Computed values

Compound  Space group  System  Theory  Result
Mg₂Pb₂Se₃Te (010)  P1  8.3 Å slab  HSE06  E_surf 0.27 J m⁻²
GdAl  -  (110)-cut slab, ~8 Å thick  r²SCAN  density of electronic states g(E) within roughly 0.2 eV on either side of the Fermi level 0.520 states/eV per atom; spin polarization near EF 37.61 %; largest on-site spin moment 7.033 μ_B